Calculated properties

* CaAsO3 in P-1, (0 0 1) face, terminated by O (out of AsO2), with AsO (out of AsO2) and As beneath: r²SCAN outward displacement of the outermost O atoms relative to the slab centre -0.23 angstrom
* FeTi2P3O12 in R-3c, (01-12) face, terminated by a half-occupied layer of O, with a half-occupied layer of Fe, a half-occupied layer of O and 2 O beneath: r²SCAN outward displacement of the outermost O atoms relative to the slab centre -0.21 angstrom
* CdIn2GeAs4 in I-42m, (101) surface, ending in half a plane of Cd over As: r2SCAN+rVV10 outward displacement of the outermost Cd atoms relative to the slab centre -0.93 angstrom
* BiSb2Te4 in R-3m, (0001) face, Te-terminated, with Sb beneath: r2SCAN+rVV10 outward displacement of the outermost Te atoms relative to the slab centre 0.01 angstrom
* Ti8C5 in R-3m, (10-11) surface, ending in half a plane of C over 4 Ti: r²SCAN outward displacement of the outermost C atoms relative to the slab centre -0.25 angstrom
* Mn2Er in P63/mmc, (0001) face, terminated by a half-occupied layer of Mn, with Er beneath: r²SCAN outward displacement of the outermost Mn atoms relative to the slab centre -0.20 angstrom
* MgAlO5P in P21/c, (1 1 0) face, O-terminated, with O, O and P beneath: r²SCAN outward displacement of the outermost O atoms relative to the slab centre 0.07 angstrom
* Cu2SrS2 in Pnma, (2 1 0) face, S-terminated, with S and Sr beneath: r²SCAN outward displacement of the outermost S atoms relative to the slab centre 0.32 angstrom